Computed values

formula  case  method  remark  result
polar orthorhombic Hf0.5Zr0.5O2 (S.G. 29, Pca21), 1.56% O site vacancies, uncompensated  stress-free, one quasi-random Hf16Zr16O63 cell, uniform polarization reversal through the tetragonal structure  r2SCAN  the same calculation in r2SCAN+rVV10 missed its lab check; real films switch at far lower fields  theoretical intrinsic coercivity from the steepest slope of the polarization-reversal path, forward 14.3 MV/cm; backward intrinsic coercive field (maximum-slope estimate from the switching path) 13.9 MV/cm
Al(CH3CH(CH2)CH3)2* + TiBr4* → Al(CH3CH(CH2)CH3)2Br* + TiBr3* on the Al-terminated Al3Ti(110) surface  -  optB88-vdW//rev-vdW-DF2  this method puts whole depositions too far uphill; the program warned about an electronic state  reaction energy for separately adsorbed reactants and products 0.27 eV